First-principles data

[r2SCAN meta-GGA] calcium fluoroberyllate (CaBeF4) (No. 141): E_form = -3.91 eV atom⁻¹
[DFT (PBEsol)] YTcSi (P4/nmm): E_form = -0.62 eV atom⁻¹
[r2SCAN meta-GGA] yttrium chloride (YCl3) (No. 176): E_form = -2.61 eV atom⁻¹ [expt.: YCl3 (C2/m): formation enthalpy = -1000 kJ/mol, or -2.5911 eV/atom (single crystal, 298 K)]
[r2SCAN+rVV10] Ba2NI (No. 194): E_form = -1.32 eV atom⁻¹
[r2SCAN+rVV10] K2BH4 (No. 156): E_form = -0.36 eV atom⁻¹
[r2SCAN meta-GGA] ZnHgAgHo (No. 216): E_form = -0.32 eV atom⁻¹
[r2SCAN meta-GGA] BaCuGa3 (I4mm): E_form = -0.39 eV atom⁻¹
[rev-vdW-DF2] Ba2SbTe2F3 (No. 39): E_form = -2.51 eV atom⁻¹
[r2SCAN+rVV10] PtBiBr (No. 129): E_form = -0.41 eV atom⁻¹
[r2SCAN meta-GGA] SnBaLi2S4 (No. 121): E_form = -1.46 eV atom⁻¹
[r2SCAN meta-GGA] PbSrBr2F2 (No. 99): E_form = -2.62 eV atom⁻¹
[r2SCAN meta-GGA] GaCdNi3S2 (No. 166): E_form = -0.45 eV atom⁻¹
[r2SCAN+rVV10] NbRbS2 (No. 160): E_form = -1.38 eV atom⁻¹
[r2SCAN+rVV10] GaTeCl (No. 58): E_form = -0.88 eV atom⁻¹
[r2SCAN meta-GGA] Al2Cu3Y (No. 65): E_form = -0.45 eV atom⁻¹
[r2SCAN+rVV10] HfNiS2Br2 (No. 166): E_form = -1.25 eV atom⁻¹